Calculated properties

Task: estimate the TASK on r2SCAN geometries result for ZnTe (F-43m) with I on 1.56% of the Te sites (2.8×10²⁰ cm⁻³) (periodic array of neutral dopants, at the undoped r2SCAN+rVV10 lattice, no spin-orbit coupling) (remark: the same calculation in HSE06 missed its lab check).
Answer: theoretical change in the band gap (undoped host with as many electrons in jellium) -0.006 eV